Simulation summary

compound; space group; system; method; remark; result
the reaction HCO* → CH* + O* on Si-terminated TaSi2(10-12); -; -; harmonic transition-state theory on r²SCAN+rVV10//rev-vdW-DF2; "the same calculation in rev-vdW-DF2 missed its lab check on barriers; the surface itself rearranges"; log10 of the reverse rate coefficient in s⁻¹ per surface site at 300 °C, for unit coverages of the reacting species -7.0
O diffusion along the Σ3(112)[11̄0] symmetric tilt GB in fcc Rh; -; -; RPBE; the same calculation in r2SCAN missed its lab check; "activation enthalpy of diffusion in the [11̄0] direction, including any defect formation enthalpy 0.46 eV; activation enthalpy of diffusion in the [111̄] direction, including any defect formation enthalpy 1.26 eV; activation energy in the easiest direction minus the bulk value -0.87 eV; difference between grain-boundary and bulk activation energies plus segregation energy (lowest-barrier direction) -1.77 eV"
gas-phase dissociation HfF4(NCMe)⁺ (rearranged) → HfF4⁺ + MeCN; -; NCMe: acetonitrile; ωB97M-V//ωB97X-D3(BJ); not checked against measurements; dissociation energy at 0 K 3.72 eV
the gas-phase dissociation GeMe(OMe)3 → GeMe(OMe)2 + OCH3; -; -; r²SCAN-D4//ωB97X-D3(BJ); not checked against measurements; BDE at 0 K 3.65 eV
Al; Fm3̄m; Ga solute–vacancy exchange jump into a neighboring Al site, 2.83 Å hop along (0, 0.5, 0.5) in fractional coordinates; PBEsol + a wind-force scattering model; the same calculation in r2SCAN missed its lab check; K (= Z*w·ρ, j ∥ jump direction, negative along the electron flow) -145 micro-ohm cm
amorphous SiO₂ with a free OH density of 1.4 nm⁻²; -; "etch step (*O)SiF3 + HF(g) → *OH + SiF4(g) (HF breaking the last Si-O back bond; once the site has reacted with 2 HF), four-coordinate Si site, Si-F = 1.56/1.57/1.58 Å and Si-O = 1.59 Å in the initial state, 1.59 Å bond dissociates, 1.45 nm² periodic cell"; r²SCAN+rVV10; "this method missed its lab check on barriers; one patch of a glass that a learned potential made; one site of one small amorphous model; the surface is metastable, as it has a lower form"; "activation energy from the adsorbed state 1.13 eV; barrier height relative to the separated reactants 0.54 eV; reverse barrier from the adsorbed products 0.85 eV; ΔE_overall (maximum of later-state minus earlier-state energy, incl. desorption) 1.13 eV"
tetragonal PbTiO3; P4mm; W on Pb's site, with the pure elements as reservoirs; rev-vdW-DF2 with HSE06 band edges; not checked against measurements; "energy of defect formation with the Fermi level at the gap centre 0.71 eV; energetically most favorable charge state, Fermi level halfway between VBM and CBM 3 e"
AlBrCl2 adsorbed on Al-terminated γ-TiAl(110); -; -; RPBE//rev-vdW-DF2; the same calculation in rev-vdW-DF2 missed its lab check on binding energies; "Gibbs adsorption energy within the harmonic approximation at 200 °C and 10 Pa 0.09 eV; Gibbs adsorption energy within the harmonic approximation at 300 °C and 10 Pa 0.35 eV; Gibbs adsorption energy within the harmonic approximation at 400 °C and 10 Pa 0.61 eV"
amorphous In-Zn oxide (In:Zn = 1:3); -; "Zn atom (neighbours O at 1.97, 1.98 and 2.03 Å; H at 1.68 Å; nearest metal Zn at 2.91 Å; 1.68 Å from the defect) at an O vacancy holding one H (charge +1; as H on metal; the missing O was bonded to 1 In and 3 Zn; nearest metals Zn at 2.0 Å, Zn at 2.0 Å, In at 2.4 Å, Zn at 2.4 Å and Zn at 3.2 Å)"; DFT-r2SCAN; "not checked against measurements; a learned potential made the glass; without the cell's charged background, about 0.2 eV higher per unit of positive charge; with the core hole its sign may differ"; "initial-state Zn 1s core-level binding energy shift relative to the Zn average in the defect-free film 0.73 eV; initial-state zinc 1s core-electron binding energy minus that of the same atom without the defect 0.60 eV"
gaseous Ga(MeCp); -; name: (methylcyclopentadienyl)gallium; B2GP-PLYP-D3(BJ)//ωB97X-D3(BJ); not checked against measurements; "IP_vert 8.50 eV; adiabatic ionization energy (AIE) 7.85 eV"
Ga dangling bond (backed by three N) with added F near the interface of SiO2 on the polar faces of Al0.25Ga0.75N; -; cation-polar (0001) Al₀.₂₅Ga₀.₇₅N/SiO₂ interface #1, site 0.5 Å into Al₀.₂₅Ga₀.₇₅N; DFT-r2SCAN; "one site in one model; the site was built around H, so may be tight; a lower structure may be missing; the passivant doesn't stay bonded at the defect; the defect moves or rebonds away from this site; not checked against measurements"; "binding energy (positive if bound) relative to interstitial F 4.8 Å into the Al0.25Ga0.75N (Fermi level at the VBM of Al0.25Ga0.75N) 3.01 eV; binding energy (positive if bound) relative to interstitial F 4.8 Å into the Al0.25Ga0.75N (Fermi level at mid-gap of Al0.25Ga0.75N) 4.11 eV; binding energy (positive if bound) relative to interstitial F 4.8 Å into the Al0.25Ga0.75N (Fermi level at the CBM of Al0.25Ga0.75N) 3.66 eV"
amorphous In-Ga oxide (In:Ga = 3:1); -; "In atom (neighbours O at 2.12, 2.12, 2.13 and 2.18 Å; H at 1.80 Å; nearest metal Ga at 3.12 Å; 1.8 Å from the defect) at interstitial H (charge -1; as H on metal; nearest metals In at 1.8 Å, In at 2.0 Å, Ga at 2.8 Å, In at 3.0 Å and Ga at 3.1 Å)"; LAK ΔSCF on r²SCAN geometries; "not checked against measurements; a learned potential made the glass; usually not the lowest form at this charge; without the cell's charged background, about 0.2 eV higher per unit of positive charge"; core-electron binding energy shift ΔCEBE of In 3d from the In mean in the defect-free film -0.22 eV